Simulation summary

| compound | symmetry | case | method | remark | result |
|---|---|---|---|---|---|
| aqueous H2O2/HCl oxidation of the corner SiH-Si bond on an H-terminated Si10 cage representing Si(111) | - | +3 explicit H2O, [preassociated etchant] = 1 M, one-step oxidation | ωB97M-V/SMD//B3LYP-D4 | this method missed its lab check; the change with temperature is unreliable | Gibbs energy barrier at 80 °C (largest rise from the reactants or any minimum reached first) 142.1 kJ/mol; log10 of the Eyring rate per bond in s⁻¹ (80 °C, 1 mol/L of preassociated etchant) -8.2 |
| monoclinic hafnium oxide | P2_1/c | (In_{Hf}–H_{i}) defect complex, spin-1/2 center with charge +1 and roughly C1 symmetry | r2SCAN on HSE06 geometries | - | net spin on all the H atoms 0.00 electrons; net spin on all the Hf atoms -0.03 electrons; net spin on all the In atoms 0.00 electrons; net spin on all the O atoms 1.03 electrons |
| interstitial oxygen near the interface between amorphous ZrO2 and the underlying amorphous SiO2 | - | 0.4 Å inward from interface 1 in amorphous ZrO2, bonded to 1 O + 1 Zr at q = +2 and to 1 Si + 1 Zr at q = -2 | HSE06 | one site in one model; includes a wider rearrangement of the stack; not converged with the cell's size; this method missed its lab check; includes rebonding | mass-weighted displacement ΔQ between the charge states (0/-2) 17.0 amu^½ Å |
| beta-gallium oxide | - | (Zr_{Ga}–Vac_{O}) defect complex, 6 O around the Ga site (mean 2.00 Å) and 3 Ga around the O site (mean 1.87 Å), M = 1 μ_B for charge +2, 0 μ_B for charge +1, charge +2 in its metastable form | r2SCAN | one charge is never the lowest (negative U); the pair isn't bound at some charges; the host also self-traps holes; from an extrapolated curve; such barriers missed their lab check, and real ones can be far lower | classical capture barrier from the configuration-coordinate curves (hole capture at charge +1) 0.05 eV; Marcus capture barrier (hole capture at charge +1) 0.06 eV |
| one Be interstitial in carbon-doped oxide (SiCOH) with one in four bridges being CH2 | - | average of the lowest-energy sites of the cells | HSE06 on r2SCAN geometries | not checked against measurements; the glass is a bond-switching model | transition level above valence band (+2/0) 2.73 eV |
| PtAl2 | Fm-3m | interstitial N, under 1 bar of N2, if no compound forms | RPBE on rescaled r2SCAN geometries | not checked against measurements; the lowest interstitial has a host atom off its site, which may take a high barrier to reach; in the undisturbed crystal it would dissolve less, bind to vacancies much more strongly and perhaps move faster | log10 of the solubility in N atoms per host atom (100 °C) -15.9; log10 of the solubility in N atoms per host atom (400 °C) -10.3; log10 of the solubility in N atoms per host atom (800 °C) -7.7 |
| a single O adatom on Ir(110) | - | - | r2SCAN+rVV10 | not checked against measurements; the program warned about an electronic state; the slab's magnetism may be an artefact | adsorption energy from the free atom (negative if bound) -5.386 eV |
| hexagonal zirconium | P6_3/mmc | Pt solute atom at an Zr lattice site near the I2 SF on (0001) | r2SCAN | not checked against measurements | segregation energy (on the site nearest the fault plane, negative if bound) -0.045 eV; segregation energy (on the lowest site near the fault, negative if bound) -0.276 eV |
| the aqueous conversion of [Pb(HSO4)(H2O)5]⁺ (roughly octahedral, singlet, ligand bound by 1 sulfuryl O, protonated at sulfuryl O) to [Pb(HSO4)(H2O)3]⁺ (seesaw, singlet, ligand bound by 1 sulfuryl O, protonated at sulfuryl O) | - | balanced by liquid water; ligand, in any protonation state: sulfate | LC-ωPBE-D3(BJ)/SMD//B3LYP-D4 with no outer waters | not checked against measurements | standard Gibbs energy change at 25 °C -13.7 kJ/mol |
| CH2CH2I on Ru(0001) with 4.9 preadsorbed C2H5 per nm² | - | surface cell area 1.02 nm² | rev-vdW-DF2 | this method missed its lab check on clean surfaces; an adsorbed state may be short-lived; the layer has a lower arrangement that the search missed; the search may have missed a lower arrangement of the layer | formation energy (against CH4(g), HI(g) and H2(g)) 1.36 eV |
| gallium nitride | - | (B_{Ga}–Vac_{Ga}) defect complex, charge -2, C1 symmetry, local vibrational mode: the highest of 5 found about its light atoms | r2SCAN | the defect has a further local mode, which wasn't calculated | isotope shift of the harmonic wavenumber (¹⁰B in place of ¹¹B at the defect's B) 20.7 cm-1; isotope shift of the harmonic wavenumber (¹⁵N in place of ¹⁴N at an N 1.59 Å from the defect's B) -4.5 cm-1 |
| aqueous [Sn(C3H2O4)2(H2O)2] complex | - | octahedral, singlet, ligand bound by 4 carboxyl O; ligand, in any protonation state: malonate | ωB97M-V/SMD//B3LYP-D4 with no outer waters | - | intrinsic atomic orbital charge on Sn 2.01 e; mean intrinsic atomic orbital charge per malonate ligand -1.24 e; mean intrinsic atomic orbital charge per water ligand 0.24 e; intrinsic atomic orbital charge on the most positive H 0.461 e |